Relaxed structures from a DFT study of Mg on Al's site at the Al core of the 30° Shockley partial in AlAs (F-43m)

They can include metastable forms and reference structures, such as a clean host or a free molecule. Learned potentials proposed many of the starting structures, and made any amorphous part.

The defect in the dipole's cell (Al287As288Mg, charge -1), relaxed in r2SCAN:
576
Lattice="21.4726 -19.6914 0.9582 20.3661 19.6914 -0.876 0 0 16.0645" pbc="T T T"
As 12.513 9.426 -0.385
Al 14.856 10.227 -0.25
Al 28.768 10.236 -0.311
As 17.219 6.141 -0.208
As 24.187 6.13 -0.177
Al 26.5 6.944 -0.231
Al 19.543 6.954 -0.175
As 19.515 9.41 -0.187
As 26.465 9.402 -0.233
Al 21.835 10.224 -0.181
As 14.885 12.679 -0.225
Al 24.148 13.499 -0.174
Al 24.26 3.672 -0.122
As 21.836 12.683 -0.144
Al 17.211 13.513 -0.148
As 24.173 15.959 -0.097
Al 15.238 0.42 0.036
Al 22.069 0.399 0.024
As 17.306 15.97 -0.042
Al 19.623 16.805 -0.027
As 12.993 -0.457 0.125
Al 26.896 -2.863 0.219
As 31.704 -3.585 0.34
Al 13.013 -2.921 0.281
Al 10.742 -6.306 0.467
Al 31.68 -6.065 0.453
As 10.778 -3.894 0.472
As 8.4 -7.013 0.595
Al 6.102 -2.898 0.714
Al 34.085 -2.829 0.824
As 6.152 -0.424 0.854
Al 3.911 0.446 0.962
As 41.289 -0.421 1.076
Al 38.984 0.409 1.137
As 34.228 -0.373 1.239
As 4.237 2.89 1.21
Al 6.595 3.693 1.273
As 6.655 6.153 1.372
Al 34.547 3.763 1.494
As 34.581 6.212 1.523
As 32.241 3.022 1.638
Al 9.001 6.946 1.55
Al 11.351 10.278 1.601
As 11.44 2.823 1.663
As 13.707 6.143 1.704
Al 29.954 7.01 1.663
As 29.936 9.457 1.681
As 9.598 -0.611 1.759
Al 13.764 3.686 1.781
Al 27.727 3.678 1.826
As 20.709 6.132 1.84
As 27.663 6.142 1.771
Al 23.027 6.946 1.831
Al 16.043 6.952 1.789
As 16.028 9.407 1.768
As 22.994 9.404 1.822
Al 18.353 10.229 1.821
Al 25.308 10.217 1.783
As 25.3 12.674 1.816
As 30.087 -0.427 1.916
As 18.458 2.86 1.888
As 25.42 2.858 1.892
Al 20.778 3.676 1.9
As 18.37 12.687 1.86
Al 20.691 13.509 1.877
Al 23.067 16.804 1.944
As 23.254 -0.421 2.034
Al 18.608 0.409 2.05
Al 25.564 0.401 1.999
As 20.756 15.969 1.971
As 16.303 -0.413 2.099
Al 11.787 0.41 2.053
As 18.765 -16.815 2.218
Al 21.075 -15.986 2.176
Al 21.136 -6.148 2.249
As 21.073 -3.691 2.178
Al 16.434 -2.87 2.208
Al 23.391 -2.875 2.18
As 21.144 -13.524 2.251
Al 16.526 -12.687 2.314
Al 23.466 -12.705 2.257
As 16.529 -10.23 2.336
As 23.491 -10.244 2.282
Al 18.842 -9.42 2.288
Al 25.819 -9.426 2.322
As 18.819 -6.962 2.269
As 25.812 -6.967 2.291
As 14.136 -3.704 2.308
As 28.1 -3.685 2.26
Al 30.433 -2.832 2.28
Al 32.227 0.664 2.303
Al 14.177 -6.164 2.352
Al 28.144 -6.142 2.356
Al 9.565 -3.012 2.398
As 30.498 -10.27 2.462
Al 11.892 -9.45 2.469
As 11.877 -7 2.499
As 32.844 -6.937 2.5
Al 7.24 -6.205 2.615
Al 35.192 -6.153 2.723
As 7.256 -3.753 2.67
Al 7.502 0.42 2.739
As 35.246 -3.694 2.834
Al 37.6 -2.888 2.918
As 2.848 -0.421 2.981
Al 0.553 0.42 3.042
As 37.824 -0.429 3.126
Al 35.517 0.369 3.23
As 7.819 2.83 3.266
As 35.667 2.857 3.457
Al 10.188 3.599 3.604
As 10.182 6.082 3.588
Al 33.429 7 3.55
As 12.514 9.421 3.634
Al 31.146 3.82 3.678
As 31.1 6.257 3.667
Al 12.513 6.948 3.69
Al 28.777 10.247 3.703
As 14.943 2.858 3.829
As 28.888 2.858 3.824
As 17.216 6.126 3.809
As 24.191 6.135 3.838
Al 19.541 6.947 3.843
Al 26.504 6.956 3.783
As 19.52 9.405 3.829
As 26.471 9.414 3.782
Al 14.852 10.236 3.76
Al 21.84 10.225 3.836
As 14.873 12.697 3.787
Al 24.166 13.509 3.842
As 21.948 2.858 3.917
Al 17.278 3.672 3.879
Al 24.258 3.677 3.892
As 21.852 12.686 3.872
Al 17.205 13.511 3.868
As 24.229 15.974 3.919
As 26.689 -0.421 4.041
Al 22.093 0.403 4.03
Al 28.998 0.377 3.961
As 17.266 15.971 3.97
Al 19.593 16.802 3.986
As 19.793 -0.419 4.051
Al 15.083 0.412 4.075
As 22.225 -16.809 4.179
Al 17.601 -15.996 4.239
Al 24.552 -15.98 4.184
As 17.601 -3.695 4.212
As 24.573 -3.695 4.206
Al 19.907 -2.874 4.176
Al 26.901 -2.87 4.236
As 12.745 -0.425 4.19
As 17.667 -13.528 4.307
As 24.628 -13.52 4.268
Al 19.981 -12.706 4.266
Al 26.96 -12.702 4.329
As 19.999 -10.243 4.293
As 26.996 -10.238 4.343
Al 22.32 -9.426 4.286
As 15.35 -6.972 4.344
As 22.304 -6.966 4.264
Al 17.658 -6.151 4.278
Al 24.63 -6.152 4.285
Al 12.955 -2.88 4.302
As 13.065 -10.248 4.448
Al 15.371 -9.427 4.356
Al 29.333 -9.416 4.446
As 29.347 -6.942 4.39
As 31.707 -3.584 4.367
Al 10.687 -6.146 4.492
Al 31.682 -6.071 4.477
As 10.644 -3.654 4.503
As 8.393 -6.99 4.612
Al 6.18 -2.896 4.726
Al 34.089 -2.851 4.832
As 6.441 -0.43 4.82
Al 4.097 0.415 4.949
Al 32.284 0.665 4.895
As 41.216 -0.423 5.103
Al 38.915 0.409 5.179
As 4.269 2.873 5.217
As 34.422 -0.441 5.278
Al 6.614 3.682 5.272
As 6.664 6.145 5.376
Al 34.569 3.75 5.488
As 34.59 6.203 5.538
Al 9.005 6.943 5.56
Al 11.349 10.276 5.618
As 11.395 2.792 5.704
As 32.279 2.999 5.66
As 13.695 6.122 5.725
Al 29.948 7.014 5.691
As 29.933 9.46 5.7
Al 13.74 3.659 5.807
Al 27.717 3.682 5.817
As 27.657 6.145 5.784
Al 16.034 6.94 5.8
Al 23.028 6.945 5.847
As 16.025 9.396 5.771
As 22.993 9.402 5.84
Al 18.351 10.224 5.833
Al 25.307 10.213 5.801
As 25.295 12.669 5.839
As 18.464 2.86 5.904
As 25.412 2.859 5.904
Al 20.782 3.676 5.916
As 20.71 6.132 5.858
As 18.372 12.682 5.868
Al 20.692 13.508 5.886
Al 23.071 16.809 5.939
As 30.274 -0.365 5.96
Al 18.623 0.408 6.035
Al 25.53 0.4 6.03
As 20.759 15.968 5.966
As 16.324 -0.419 6.052
As 23.229 -0.424 6.061
As 18.745 -16.817 6.235
Al 21.061 -15.986 6.194
As 21.066 -3.694 6.196
Al 16.435 -2.875 6.208
Al 23.382 -2.878 6.191
As 21.137 -13.524 6.268
Al 16.529 -12.689 6.33
Al 23.459 -12.699 6.274
As 23.49 -10.238 6.298
Al 18.841 -9.421 6.306
Al 25.82 -9.421 6.341
As 18.816 -6.963 6.29
As 25.818 -6.959 6.307
Al 21.132 -6.15 6.266
As 14.137 -3.711 6.286
As 28.12 -3.666 6.273
Al 30.458 -2.8 6.314
Al 11.655 0.394 6.273
As 16.529 -10.232 6.358
As 11.879 -7.004 6.446
Al 14.181 -6.169 6.352
Al 28.152 -6.129 6.375
As 30.498 -10.273 6.477
Al 11.89 -9.452 6.453
As 32.838 -6.941 6.522
Al 7.234 -6.216 6.644
Al 9.537 -3.008 6.637
As 7.234 -3.769 6.728
Al 35.185 -6.156 6.751
As 35.226 -3.697 6.846
Al 37.578 -2.884 6.948
As 2.873 -0.414 6.923
Al 0.57 0.418 7.01
Al 7.367 0.444 6.963
As 37.765 -0.422 7.187
As 9.54 -0.602 7.259
Al 35.458 0.425 7.333
As 7.78 2.863 7.304
As 35.662 2.889 7.484
Al 10.165 3.615 7.635
As 10.173 6.091 7.606
Al 33.423 7.005 7.56
As 12.513 9.419 7.65
Al 31.125 3.754 7.676
As 31.109 6.21 7.672
Al 12.508 6.949 7.706
Al 28.767 10.237 7.721
As 14.966 2.862 7.842
As 28.854 2.881 7.831
As 17.218 6.141 7.826
Al 26.499 6.944 7.802
As 19.514 9.41 7.847
As 26.464 9.402 7.8
Al 14.857 10.219 7.767
As 14.887 12.668 7.786
Al 29.033 0.428 7.92
As 21.946 2.854 7.937
Al 17.287 3.689 7.892
Al 24.259 3.672 7.912
As 24.186 6.13 7.857
Al 19.543 6.953 7.859
Al 21.834 10.224 7.852
As 21.836 12.682 7.89
Al 17.21 13.511 7.877
Al 24.148 13.499 7.859
As 24.174 15.959 7.938
As 26.724 -0.413 8.026
As 17.295 15.969 7.968
Al 19.616 16.803 7.991
As 19.757 -0.417 8.076
Al 15.238 0.42 8.069
Al 22.069 0.398 8.056
As 22.23 -16.811 8.184
Al 24.558 -15.984 8.187
As 17.585 -3.689 8.23
As 24.562 -3.694 8.212
Al 19.896 -2.872 8.193
Al 26.883 -2.866 8.233
As 12.993 -0.457 8.158
Al 17.604 -15.994 8.265
As 17.667 -13.527 8.325
As 24.628 -13.524 8.274
Al 19.98 -12.706 8.285
Al 26.963 -12.715 8.339
As 20 -10.244 8.309
Al 22.319 -9.427 8.303
As 22.303 -6.968 8.279
Al 24.628 -6.151 8.298
Al 17.647 -6.148 8.296
Al 13.014 -2.92 8.314
As 26.994 -10.249 8.357
Al 15.36 -9.424 8.373
As 15.334 -6.965 8.363
As 29.34 -6.95 8.407
As 31.689 -3.593 8.393
As 13.045 -10.228 8.461
Al 29.33 -9.423 8.463
Al 10.742 -6.306 8.501
Al 31.674 -6.074 8.501
As 10.778 -3.894 8.506
As 8.4 -7.012 8.628
Al 6.103 -2.898 8.747
Al 34.069 -2.841 8.867
As 6.151 -0.425 8.886
Al 3.91 0.445 8.995
As 41.278 -0.423 9.104
Al 38.969 0.402 9.182
As 4.236 2.888 9.243
As 34.224 -0.389 9.293
Al 6.594 3.69 9.306
As 6.653 6.149 9.405
Al 34.543 3.751 9.516
As 34.58 6.203 9.548
Al 8.999 6.941 9.583
Al 11.346 10.278 9.634
As 11.44 2.824 9.696
As 32.238 3.008 9.674
As 13.707 6.143 9.738
Al 29.954 7.009 9.691
As 29.936 9.457 9.71
As 9.598 -0.611 9.792
Al 13.764 3.686 9.814
As 27.662 6.142 9.803
Al 16.04 6.959 9.821
As 16.022 9.415 9.799
Al 25.307 10.217 9.817
As 25.299 12.675 9.85
As 30.079 -0.442 9.95
As 18.458 2.861 9.922
As 25.42 2.856 9.923
Al 20.778 3.677 9.933
Al 27.726 3.678 9.86
As 20.708 6.133 9.874
Al 23.026 6.947 9.865
As 22.993 9.405 9.856
Al 18.349 10.234 9.853
As 18.363 12.692 9.892
Al 20.684 13.511 9.908
Al 25.565 0.398 10.034
As 20.743 15.971 9.998
Al 23.058 16.804 9.973
As 16.304 -0.413 10.132
As 23.254 -0.422 10.066
Al 11.787 0.41 10.086
Al 18.608 0.409 10.083
As 18.76 -16.821 10.249
Al 21.07 -15.99 10.207
As 21.072 -3.692 10.208
Al 16.436 -2.87 10.241
Al 23.39 -2.877 10.208
As 21.14 -13.528 10.283
Al 16.523 -12.691 10.346
Al 23.461 -12.71 10.288
As 23.484 -10.25 10.313
Al 18.84 -9.422 10.319
As 18.817 -6.964 10.3
As 25.798 -6.977 10.321
Al 21.134 -6.149 10.28
As 14.137 -3.704 10.341
As 28.045 -3.699 10.272
Al 30.367 -2.863 10.32
As 16.527 -10.233 10.367
Al 25.811 -9.435 10.354
Al 14.178 -6.164 10.385
Al 28.126 -6.153 10.389
Al 9.564 -3.012 10.432
Al 32.218 0.649 10.358
As 30.495 -10.277 10.495
Al 11.892 -9.45 10.501
As 11.878 -7 10.532
As 32.842 -6.944 10.537
Al 7.239 -6.205 10.648
Al 35.201 -6.154 10.731
As 7.255 -3.753 10.704
As 35.269 -3.74 10.79
Al 7.501 0.42 10.772
Al 37.572 -2.906 10.932
As 2.842 -0.422 11.011
Al 0.546 0.416 11.073
As 37.81 -0.44 11.161
Al 35.509 0.384 11.304
As 7.819 2.829 11.299
As 35.672 2.876 11.479
Al 10.188 3.6 11.637
As 10.182 6.081 11.621
Al 33.431 6.996 11.579
Al 31.142 3.825 11.707
As 31.1 6.262 11.694
Al 12.511 6.953 11.723
As 12.513 9.425 11.667
Al 28.778 10.246 11.734
As 17.213 6.133 11.843
Al 26.504 6.955 11.815
As 26.471 9.414 11.814
Al 14.848 10.25 11.795
As 14.863 12.708 11.822
As 14.943 2.86 11.862
As 21.949 2.857 11.949
As 28.887 2.857 11.855
Al 17.277 3.677 11.912
Al 24.259 3.675 11.925
As 24.192 6.134 11.87
Al 19.539 6.951 11.876
As 19.515 9.41 11.862
Al 21.836 10.228 11.868
As 21.846 12.689 11.904
Al 17.193 13.522 11.902
Al 24.162 13.509 11.874
As 24.22 15.975 11.95
Al 29.005 0.375 11.996
As 17.251 15.98 12
Al 19.577 16.801 12.015
As 19.794 -0.419 12.083
As 26.692 -0.423 12.074
Al 15.083 0.413 12.107
Al 22.095 0.402 12.063
As 22.22 -16.813 12.21
Al 24.547 -15.985 12.216
As 17.603 -3.695 12.245
As 24.562 -3.698 12.239
Al 19.911 -2.874 12.209
As 12.746 -0.425 12.223
Al 17.601 -15.988 12.27
As 17.669 -13.521 12.339
As 24.622 -13.526 12.3
Al 19.981 -12.704 12.299
As 19.998 -10.242 12.325
Al 22.318 -9.426 12.319
As 22.3 -6.968 12.297
Al 17.659 -6.151 12.31
Al 24.626 -6.155 12.318
As 31.579 -3.626 12.345
Al 12.956 -2.879 12.334
Al 26.887 -2.874 12.268
Al 26.953 -12.712 12.361
As 26.984 -10.252 12.375
Al 15.372 -9.427 12.388
As 15.351 -6.972 12.376
As 29.32 -6.971 12.419
As 13.067 -10.25 12.477
Al 29.318 -9.433 12.478
Al 10.687 -6.146 12.524
Al 31.638 -6.07 12.493
As 10.644 -3.654 12.536
As 8.393 -6.991 12.643
Al 6.174 -2.897 12.758
Mg 34.025 -2.847 12.861
As 6.438 -0.43 12.852
Al 4.094 0.415 12.98
Al 32.314 0.683 12.951
As 41.213 -0.424 13.135
Al 38.909 0.403 13.21
As 4.267 2.872 13.249
Al 6.613 3.682 13.305
As 34.445 -0.357 13.358
As 6.664 6.145 13.409
Al 34.57 3.75 13.518
As 34.592 6.205 13.569
Al 9.005 6.946 13.593
Al 11.349 10.294 13.646
As 11.396 2.794 13.737
As 32.27 3.024 13.691
Al 29.95 7.015 13.721
As 29.934 9.461 13.731
Al 13.74 3.662 13.84
Al 27.719 3.682 13.849
As 13.695 6.125 13.757
As 27.659 6.145 13.816
Al 16.032 6.95 13.835
As 16.019 9.408 13.809
Al 25.306 10.213 13.833
As 18.464 2.861 13.934
As 25.414 2.857 13.937
Al 20.782 3.676 13.948
As 20.71 6.133 13.888
Al 23.028 6.945 13.878
As 22.992 9.403 13.871
Al 18.347 10.23 13.867
As 18.366 12.688 13.901
As 25.294 12.669 13.87
Al 20.686 13.511 13.919
As 30.284 -0.366 13.99
As 20.748 15.972 14
Al 23.063 16.809 13.972
As 16.324 -0.419 14.084
As 23.231 -0.425 14.095
Al 18.623 0.409 14.066
Al 25.533 0.398 14.062
Al 21.056 -15.988 14.225
As 21.07 -3.693 14.232
Al 16.436 -2.875 14.24
Al 23.387 -2.878 14.23
As 18.742 -16.817 14.265
As 21.137 -13.524 14.3
Al 23.457 -12.7 14.306
As 23.487 -10.24 14.33
Al 18.843 -9.419 14.339
As 18.817 -6.961 14.323
As 25.812 -6.962 14.34
Al 21.134 -6.149 14.3
As 14.138 -3.711 14.318
As 28.094 -3.668 14.314
Al 30.431 -2.812 14.305
Al 11.655 0.395 14.305
Al 16.53 -12.685 14.362
As 16.53 -10.228 14.39
Al 25.816 -9.423 14.373
Al 14.182 -6.169 14.384
Al 28.145 -6.131 14.403
As 30.5 -10.271 14.508
Al 11.892 -9.454 14.484
As 11.88 -7.006 14.478
As 32.842 -6.923 14.539
Al 7.234 -6.216 14.676
Al 9.535 -3.009 14.668
Al 35.195 -6.123 14.8
As 7.232 -3.769 14.758
As 35.283 -3.699 14.951
Al 37.581 -2.887 15.006
As 2.873 -0.414 14.956
Al 0.571 0.419 15.04
Al 7.367 0.445 14.995
As 37.772 -0.416 15.227
As 9.539 -0.602 15.29
As 7.78 2.864 15.336
Al 35.479 0.486 15.356
As 35.675 2.936 15.531
As 10.174 6.094 15.639
Al 33.426 7.006 15.592
Al 10.165 3.617 15.667
Al 31.122 3.766 15.704
As 31.109 6.219 15.708
Al 12.508 6.955 15.738
Al 29.037 0.425 15.938
As 14.966 2.862 15.874
As 28.855 2.881 15.863
Al 17.287 3.689 15.923
As 21.946 2.855 15.968
As 19.758 -0.416 16.107
As 26.727 -0.411 16.063
As 22.229 -16.81 16.215
Al 24.558 -15.983 16.219
Al 19.897 -2.871 16.226
Al 17.616 -15.975 16.298
As 24.63 -13.522 16.307
Al 19.986 -12.698 16.317
As 20.004 -10.238 16.342
Al 22.323 -9.422 16.337
As 22.307 -6.964 16.314
Al 17.648 -6.147 16.329
Al 24.632 -6.148 16.334
As 17.585 -3.688 16.263
As 24.571 -3.69 16.257
As 17.675 -13.512 16.358
Al 26.965 -12.712 16.37
As 26.997 -10.246 16.389
Al 15.361 -9.422 16.405
As 15.335 -6.964 16.396
As 29.345 -6.944 16.436
As 13.046 -10.227 16.495
Al 29.332 -9.418 16.491
